the Wannier-Mott model (on r2SCAN's masses and permittivity) predicts that Ti2HgCaO6 in P42/nmc (remark: by the Wannier-Mott model) has a theoretical exciton binding energy included in the optical gap of 0.13 eV. the Wannier-Mott model (on r2SCAN's masses and permittivity) gives Al2ZnMgSb2Te2 in Pmn21 (remark: by the Wannier-Mott model) a theoretical exciton binding energy included in the optical gap of 0.03 eV. the Wannier-Mott model (on r2SCAN's masses and permittivity) predicts that Ti4Hg3SrO12 in Im-3 (remark: by the Wannier-Mott model) has a theoretical exciton binding energy included in the optical gap of 0.11 eV. the Wannier-Mott model (on r2SCAN's masses and permittivity) predicts that ordered Ga0.5Al0.5P in I-42d (remark: by the Wannier-Mott model) has a theoretical exciton binding energy included in the optical gap of 0.03 eV. the Wannier-Mott model (on r2SCAN's masses and permittivity) predicts that ZnSrOTe in R3m (remark: by the Wannier-Mott model) has a theoretical exciton binding energy included in the optical gap of 0.06 eV. the Wannier-Mott model (on r2SCAN's masses and permittivity) gives c-boron arsenide (remark: by the Wannier-Mott model) a theoretical exciton binding energy included in the optical gap of 0.02 eV. the Wannier-Mott model (on r2SCAN's masses and permittivity) predicts that RbAu (rubidium auride) in Pm-3m (remark: by the Wannier-Mott model) has a theoretical exciton binding energy included in the optical gap of 0.05 eV.